Computed values

hydroxylated monoclinic HfO2(001), with 7.6 bridging OH per nm², surface Hf atom (bonded to 6 O, and to O of the adsorbate; 1.2 Å below the adsorbate-free surface's top heavy atom) beside intact adsorbed N2O, coverage 0.95 per nm²; PBEsol ΔSCF on r2SCAN+rVV10 geometries (remark: its lab check passed, but had no case like this; less sure for a transition metal in a compound); hafnium 4f7/2 core-electron binding energy shift (ΔCEBE) from the same level in the substrate 0.09 eV